In2TeSe (space group R3m), at 4 GPa
functional: PBE+D3(BJ)
volume: 28.7 A^3/atom

W-Ag compound W₃Ag (space group P2/m, No. 10), +2% equibiaxial strain in (010)
functional: EAM (force field)
volume: 17.0 A^3/atom

Y₄Sb₂Te₃ (space group P4̄3m, No. 215), under 2 GPa
functional: PET-OMat-S (machine-learned potential)
volume: 38.5 A^3/atom

indium gallium arsenide (In₂GaAs₃) (space group P3m1, No. 156)
functional: PBEsol
volume: 26.4 A^3/atom